{"formula": "HfC", "sg": "Fm-3m", "case": "F trapped at a vacancy of C, F next to 6 Hf, including the vacancy's formation, F taken from HF with release of H2, removed C referred to the pure element", "xc": "r2SCAN+rVV10 on rescaled r2SCAN geometries", "remark": "not checked against measurements", "energy of solution ΔE_sol (ZPE not included) [eV]": -0.59, "heat of solution with the ZPE correction calculated in r2SCAN [eV]": -0.66}
{"formula": "titanium disilicide", "sg": "#63", "case": "Be at the Si position, most stable of the symmetry-inequivalent sites", "xc": "optB86b-vdW on r2SCAN geometries", "remark": "not checked against measurements", "solution energy of Be relative to bulk Be and bulk Si [eV]": -0.01}
{"formula": "amorphous phase of Y2Si2O7", "case": "one Ar atom, lowest-energy site in one cell, centered 2.46 Å from the nearest atom of the pristine glass, shortest contact Ar–O 2.72 Å", "xc": "rev-vdW-DF2 on r2SCAN+rVV10 geometries", "remark": "not checked against measurements; a learned potential made the glass; bonds of the glass change", "insertion energy (from the gas phase, negative when bound) [eV]": 0.83}
{"formula": "Ti3SiC2", "sg": "P63/mmc", "case": "interstitial Pt", "xc": "optB86b-vdW on r2SCAN geometries", "remark": "not checked against measurements", "solution energy of Pt relative to bulk Pt [eV]": 0.21}
{"formula": "ditantalum nitride", "sg": "#162", "case": "Mg at the Ta position, element-rich limits at μi = μi(pure element) or where a vacancy formation energy reaches zero, other compounds neglected", "xc": "r2SCAN meta-GGA", "remark": "not checked against measurements", "Mg impurity formation energy in the Ta-rich limit, referenced to bulk Mg [eV]": 1.03, "Mg impurity formation energy in the N-rich limit, referenced to bulk Mg [eV]": -0.51}
{"formula": "ZrSi2", "sg": "Cmcm", "case": "O trapped at a vacancy of Zr, O next to 2 Si, including the vacancy's formation, O taken from O2 gas, removed Zr referred to the pure element", "xc": "RPBE on rescaled r2SCAN geometries", "remark": "not checked against measurements", "energy of solution ΔE_sol (ZPE not included) [eV]": 1.78, "heat of solution with the ZPE correction calculated in r2SCAN [eV]": 1.81}
{"formula": "niobium trialuminide", "sg": "#139", "case": "Co at the Nb position, element-rich limits at μi = μi(pure element) or where a vacancy formation energy reaches zero, other compounds neglected", "xc": "PBEsol on r2SCAN geometries", "remark": "not checked against measurements", "Co impurity formation energy in the Nb-rich limit, referenced to bulk Co [eV]": 1.55, "Co impurity formation energy in the Al-rich limit, referenced to bulk Co [eV]": -0.14}
{"formula": "trinickel silicide", "sg": "#221", "case": "K at the Si position, element-rich limits at μi = μi(pure element) or where a vacancy formation energy reaches zero, other compounds neglected", "xc": "RPBE on r2SCAN geometries", "remark": "not checked against measurements", "K impurity formation energy in the Ni-rich limit, referenced to bulk K [eV]": 4.95, "K impurity formation energy in the Si-rich limit, referenced to bulk K [eV]": 6.65}
{"formula": "amorphous phase of Y2O3", "case": "one H2 molecule, lowest-energy site in one cell, centered 2.44 Å from the nearest atom of the pristine glass, shortest contact H–O 2.27 Å", "xc": "rev-vdW-DF2 on r2SCAN+rVV10 geometries", "remark": "not checked against measurements; a learned potential made the glass; for the intact gas, which may also react with the glass", "insertion energy (from the gas phase, negative when bound) [eV]": 0.05}
{"formula": "amorphous phase of CaMgSi2O6", "case": "one He atom, lowest-energy site in one cell, centered 2.9 Å from the nearest atom of the pristine glass, shortest contact He–O 2.91 Å", "xc": "r2SCAN on r2SCAN+rVV10 geometries", "remark": "not checked against measurements; a learned potential made the glass", "insertion energy (from the gas phase, negative when bound) [eV]": 0.00}
{"formula": "amorphous phase of GeO2", "case": "one triplet O2 molecule, guest in the most stable position of one cell, its centre 3.07 Å from the nearest atom of the empty glass, nearest guest–host pair O–O at 2.93 Å", "xc": "rev-vdW-DF2 on r2SCAN+rVV10 geometries", "remark": "not checked against measurements; a learned potential made the glass; the search can miss sites where the gas takes an electron or reacts", "insertion energy (from the gas phase, negative when bound) [eV]": -0.22}
{"formula": "Ti5Si3", "sg": "P63/mcm", "case": "Cd on Si's site", "xc": "r2SCAN meta-GGA", "remark": "not checked against measurements", "solution energy of Cd relative to bulk Cd and bulk Si [eV]": 3.00}
{"formula": "niobium disilicide", "sg": "#180", "case": "Ta at the Nb position, element-rich limits at μi = μi(pure element) or where a vacancy formation energy reaches zero, other compounds neglected", "xc": "PBEsol on r2SCAN geometries", "remark": "not checked against measurements", "Ta impurity formation energy in the Nb-rich limit, referenced to bulk Ta [eV]": 0.22, "Ta impurity formation energy in the Si-rich limit, referenced to bulk Ta [eV]": -1.76}
{"formula": "an extra Ir atom in amorphous SrTiO3", "case": "charge +1, Fermi level at mid-gap, mean over cells' lowest sites", "xc": "r2SCAN+rVV10 on r2SCAN geometries", "remark": "not checked against measurements; a learned potential made the glass", "solution energy referenced to bulk Ir [eV]": 2.17, "insertion energy relative to an isolated Ir atom [eV]": -5.41}
{"formula": "tantalum nitride", "sg": "#187", "case": "Sc at the Ta position", "xc": "RPBE on r2SCAN geometries", "remark": "not checked against measurements", "solution energy of Sc relative to bulk Sc and bulk Ta [eV]": -0.12}
{"formula": "interstitial Co in organosilicate glass (SiCOH) where methyl groups number one-third of the Si atoms", "case": "q = -1 e, Fermi level in mid-gap, arithmetic mean over the global-minimum sites of the cells", "xc": "HSE06 on r2SCAN geometries", "remark": "not checked against measurements; the glass is a bond-switching model", "insertion energy relative to an isolated Co atom [eV]": 1.58}
{"formula": "added Ta atom in a-Cu50Zr50", "case": "starting positions at the largest voids, after relaxation, mean over sites", "xc": "PBEsol on r2SCAN geometries", "remark": "not checked against measurements; a learned potential made the glass", "solution energy referenced to bulk Ta [eV]": 1.15, "saddle-point energy of the lowest-barrier hop relative to bulk Ta [eV]": 2.07}
{"formula": "ruthenium", "sg": "#194", "case": "substitutional Sb impurity", "xc": "optB86b-vdW on r2SCAN geometries", "remark": "not checked against measurements", "solution energy of Sb relative to bulk Sb [eV]": 0.83}
{"formula": "niobium nitride", "sg": "#187", "case": "Mn at the Nb position, element-rich limits at μi = μi(pure element) or where a vacancy formation energy reaches zero, other compounds neglected", "xc": "PBEsol on r2SCAN geometries", "remark": "not checked against measurements", "Mn impurity formation energy in the Nb-rich limit, referenced to bulk Mn [eV]": 2.42, "Mn impurity formation energy in the N-rich limit, referenced to bulk Mn [eV]": -0.24}
{"formula": "added Au atom in a-SiO2", "case": "q = +1 e, Fermi level in mid-gap, arithmetic mean over the global-minimum sites of the cells", "xc": "PBEsol on r2SCAN geometries", "remark": "not checked against measurements; a learned potential made the glass", "solution energy referenced to bulk Au [eV]": 3.20, "insertion energy relative to an isolated Au atom [eV]": -0.53}
{"formula": "added Zn atom in a-GeO2", "case": "q = +1 e, Fermi level in mid-gap, arithmetic mean over the global-minimum sites of the cells", "xc": "r2SCAN+rVV10 on r2SCAN geometries", "remark": "not checked against measurements; a learned potential made the glass; charge or spin leaves the guest in some cells", "solution energy referenced to bulk Zn [eV]": -0.06, "insertion energy relative to an isolated Zn atom [eV]": -1.75}
{"formula": "purple plague", "sg": "#225", "case": "Nb at the Au position", "xc": "r2SCAN meta-GGA", "remark": "not checked against measurements", "solution energy of Nb relative to bulk Nb and bulk Au [eV]": 3.94}
{"formula": "Ta5N6", "sg": "P63/mcm", "case": "C trapped at a vacancy of N, C next to 5 Ta and 1 N, including the vacancy's formation, C taken from CH4 with release of H2, removed N referred to the pure element", "xc": "r2SCAN+rVV10 on rescaled r2SCAN geometries", "remark": "not checked against measurements; the real crystal is probably full of vacancies, unlike this ideal one", "energy of solution ΔE_sol (ZPE not included) [eV]": 2.39, "heat of solution with the ZPE correction calculated in r2SCAN [eV]": 1.84}
{"formula": "amorphous phase of Ta3N5", "case": "one N2 molecule, guest in the most stable position of one cell, its centre 1.84 Å from the nearest atom of the empty glass, nearest guest–host pair N–N at 2.31 Å", "xc": "r2SCAN+rVV10", "remark": "not checked against measurements; a learned potential made the glass; bonds of the glass change; for the intact gas, which may also react with the glass", "insertion energy (from the gas phase, negative when bound) [eV]": 1.19, "zero-point correction to the dissolution energy [eV]": 0.07}